Calculated properties

compound & system & method & remark & result \\
\hline
low-density amorphous InGaZnO$_{4}$ (5.53 g/cm³) with an O vacancy & mean over sites & DD-PBE0 + transition-state theory with r2SCAN prefactors & a learned potential made the glass; not checked against measurements; in r2SCAN it would probably ionise first at most sites; a larger cell would probably lower r2SCAN's barrier at most sites & log10 of the lowest-barrier hop's rate per second (charge 0, the vacancy moves, at 100 °C) -11.9; log10 of the lowest-barrier hop's rate per second (charge 0, the vacancy moves, at 250 °C) -4.5; log10 of the lowest-barrier hop's rate per second (charge 0, the vacancy moves, at 400 °C) -0.4 \\
H interstitial in an amorphous In-Ga mixed oxide (In:Ga = 2:1 by moles of metal) & mean over sites & HISS + transition-state theory with r2SCAN prefactors & a learned potential made the glass; not checked against measurements; in r2SCAN it would probably ionise first at some sites & log10 of the lowest-barrier hop's rate per second (charge -1, H moves among the metals, at 100 °C) 1.9; log10 of the lowest-barrier hop's rate per second (charge -1, H moves among the metals, at 250 °C) 5.1; log10 of the lowest-barrier hop's rate per second (charge -1, H moves among the metals, at 400 °C) 6.9 \\
an O vacancy holding one H in amorphous In-Ga-Zn oxide (In:Ga:Zn = 1:4:1) & mean over sites & HSE06 + transition-state theory with r2SCAN prefactors & a learned potential made the glass; not checked against measurements & log10 of the lowest-barrier hop's rate per second (charge +1, H moves among the metals, at 100 °C) -13.6; log10 of the lowest-barrier hop's rate per second (charge +1, H moves among the metals, at 250 °C) -5.8; log10 of the lowest-barrier hop's rate per second (charge +1, H moves among the metals, at 400 °C) -1.6 \\